Computed values

When a shorted capacitor of polar (Pca21) ZrO2 (001) between Ti-ended TiN(111) electrodes (8 cation planes thick, rock-salt TiN strained to fit the film, abrupt single-domain model, polarization counted from cubic fluorite, with 1/2 O removed and 1/2 F added for each outermost cation at its top interface, polarized toward the top interface) is calculated with r2SCAN+rVV10 (remark: not checked against measurements; a band edge is near the Fermi level in r2SCAN+rVV10, so carriers may spill into the film in the reference capacitor; electrons in the film probably pin an interface's barrier in the reference capacitor), the change in electron barrier height at the top interface relative to the stoichiometric interface is 0.43 eV. We ran r2SCAN+rVV10 on a polar Pca2_1 Hf0.5Zr0.5O2(001) slab between the (110) faces of two molybdenum electrodes shorted together (abrupt single-domain model, ordered alloy of 8 cation layers, bcc Mo coherently strained to the film, cubic fluorite as the polarization reference, full La substitution of the terminal cations and 1/2 O vacancies per terminal cation at the top interface, polarized downward) (remark: not checked against measurements) and found that its change in electron barrier height at the top interface relative to the stoichiometric interface is 0.70 eV. We ran r2SCAN+rVV10 on the TaN/o-Hf0.5Zr0.5O2/TaN stack in short circuit ((001)-oriented Pca2_1 film, Ta-terminated (111) electrodes) (8-cation-plane film, ordered alloy, TaN (rock salt) strained in-plane to the film, abrupt interfaces, single domain, P referenced to cubic fluorite, top interface short of 1/2 O per outermost cation, P pointing away from the top interface) (remark: not checked against measurements; an electrode reconstructed; an electrode reconstructed in the reference capacitor) and found that its change in electron barrier height at the top interface relative to the stoichiometric interface is 0.26 eV. We ran r2SCAN+rVV10 on the short-circuited Pt/BaTiO3/Pt heterostructure (tetragonal P4mm film, all layers (001)-oriented) (17 cation planes thick, ending in TiO2, fcc Pt strained to fit the film, abrupt single-domain model, with Al in place of all the outermost cations at its top interface, polarized toward the top interface, reached by spontaneous reversal from the opposite polarity) (remark: not checked against measurements; carriers spilled into the film in r2SCAN+rVV10, so barriers and fields reflect a pinned band edge, not the interface; carriers spilled into the film in r2SCAN+rVV10, so barriers and fields reflect a pinned band edge, not the interface in the reference capacitor) and found that its shift of the top interface's electron barrier from the stoichiometric interface's (with the stoichiometric capacitor polarized the opposite way) is -0.50 eV. We ran PBEsol on r2SCAN+rVV10 geometries on a wurtzite Al0.67Sc0.33N(0001) film sandwiched between Ti-terminated TiN(111) electrodes under short-circuit conditions (8 cation planes thick, ordered alloy with zigzag chains of the rarer cation, rock-salt TiN strained to fit the film, single domain, with Si in place of all the outermost cations at its top interface, polarized toward the top interface) (remark: not checked against measurements; the electrode is strained by up to 5.6%) and found that its change in electron barrier height at the top interface relative to the stoichiometric interface is 0.08 eV. We ran RPBE on r2SCAN+rVV10 geometries on the TiN/o-Hf0.5Zr0.5O2/TiN stack in short circuit ((001)-oriented Pca2_1 film, Ti-terminated (111) electrodes) (8 cation planes thick, ordered alloy, rock-salt TiN strained to fit the film, abrupt single-domain model, polarization counted from cubic fluorite, with 1/2 O removed and 1/2 F added for each outermost cation at its top interface, polarized toward the top interface) (remark: not checked against measurements; the reference film became distorted at an interface) and found that its change in electron barrier height at the top interface relative to the stoichiometric interface is 0.37 eV. When ferroelectric orthorhombic (Pca2_1) Hf0.5Zr0.5O2(111) sandwiched between short-circuited Ir(111) electrodes (6 cation planes thick, ordered alloy, fcc Ir strained to fit the film, abrupt single-domain model, polarization counted from cubic fluorite, with 1/2 O removed for each outermost cation at its top interface, polarized toward the top interface) is calculated with r2SCAN+rVV10 (remark: not checked against measurements), the change in electron barrier height at the top interface relative to the stoichiometric interface is -0.32 eV. When a shorted capacitor of wurtzite Al0.67Sc0.33N (0001) between Mo(110) electrodes (8 cation planes thick, ordered alloy with zigzag chains of the rarer cation, bcc Mo strained to fit the film, single domain, with Mg in place of all the outermost cations at its top interface, polarized away from the top interface) is calculated with PBEsol on r2SCAN+rVV10 geometries (remark: not checked against measurements), the change in electron barrier height at the top interface relative to the stoichiometric interface is 0.50 eV. When a polar Pca2_1 ZrO2(001) slab between the (110) faces of two tungsten electrodes shorted together (8 cation planes thick, bcc W strained to fit the film, abrupt single-domain model, polarization counted from cubic fluorite, with 1/2 N added for each outermost cation at its top interface, polarized away from the top interface) is calculated with PBEsol on r2SCAN+rVV10 geometries (remark: not checked against measurements), the change in electron barrier height at the top interface relative to the stoichiometric interface is -0.09 eV.